Computed values

When Ga3La6Ru (P2_1/c) is calculated with r2SCAN, the E_form is -0.4 eV per atom.

We ran r2SCAN on BaCuK2N6O12 (Fmmm) and found that its E_form is -0.8 eV per atom.

We ran r2SCAN+rVV10 on C12H18N4NiO3 (P-1) and found that its E_form is -0.3 eV per atom.

We ran r2SCAN on GdMgPt (P-62m) and found that its E_form is -1.0 eV per atom.

We ran r2SCAN+rVV10 on C12H20ClN5 (P-1) and found that its E_form is -0.1 eV per atom.

When Bi2Pd3Sr (C2/m) is calculated with r2SCAN, the E_form is -0.6 eV per atom.

We ran r2SCAN on FeGe4La2Zn2 (I4/mmm) and found that its E_form is -0.5 eV per atom.

We ran r2SCAN on B2CFe2La2 (C2/m) and found that its E_form is -0.2 eV per atom.

We ran r2SCAN+rVV10 on Na2SrTe4Th (P2/m) and found that its E_form is -1.5 eV per atom.

When CrNbSe4 (P2/m) is calculated with r2SCAN+rVV10, the E_form is -0.8 eV per atom.

When N8Ni3Sr8 (C2/m) is calculated with r2SCAN, the E_form is -0.6 eV per atom.

We ran r2SCAN on La4CoSi (P-1) and found that its E_form is -0.3 eV per atom.

We ran r2SCAN on Ag2LiPaS4 (P2/m) and found that its E_form is -1.1 eV per atom.

When AlCdCuTe3 (Cm) is calculated with r2SCAN+rVV10, the E_form is -0.4 eV per atom.

When AgSr2Zn3 (Cm) is calculated with r2SCAN, the E_form is -0.3 eV per atom.

We ran r2SCAN on In8Ga3 (C2/m) and found that its E_form is 0.1 eV per atom.

When CPS2Sc4 (P2/m) is calculated with r2SCAN, the E_form is -1.7 eV per atom.

When InSb2Te (P4/mmm) is calculated with r2SCAN+rVV10, the E_form is -0.1 eV per atom.

When O12V2Y5 (C2/m) is calculated with r2SCAN+U, the E_form is -3.5 eV per atom.

We ran r2SCAN on Co3RuSc2 (P6_3/mmc) and found that its E_form is -0.3 eV per atom.

When MgNb3Ru4 (I4/mmm) is calculated with r2SCAN, the E_form is -0.4 eV per atom.

We ran r2SCAN+rVV10 on HgI6Nb (C2/m) and found that its E_form is -0.4 eV per atom.

We ran r2SCAN+rVV10 on Br4KOOs (C2/m) and found that its E_form is -0.9 eV per atom.

We ran r2SCAN on Al5CePt3 (Pnma) and found that its E_form is -1.1 eV per atom.

When F7Ni2Rb2Tl (I4/mmm) is calculated with r2SCAN+U, the E_form is -2.5 eV per atom.

We ran r2SCAN+rVV10 on Ce2K3ScSe6 (C2/m) and found that its E_form is -2.0 eV per atom.

We ran r2SCAN on Ba4AgBi (C2/c) and found that its E_form is -0.5 eV per atom.

We ran r2SCAN+rVV10 on FeTaTe2 (Cm) and found that its E_form is -0.2 eV per atom.

We ran r2SCAN on CuPbSe3Tm (Pnma) and found that its E_form is -1.2 eV per atom.

When Cu2MgI4 (P-42m) is calculated with r2SCAN+rVV10, the E_form is -0.6 eV per atom.

When AuMoNi2 (P4/mmm) is calculated with r2SCAN, the E_form is 0.1 eV per atom.

We ran r2SCAN on ordered Zr0.5Ti0.5O2 (Cmmm) and found that its E_form is -3.5 eV per atom. Measurements on ZrTiO4 (Pbcn) find a formation enthalpy of -2024.1 kJ/mol (298 K).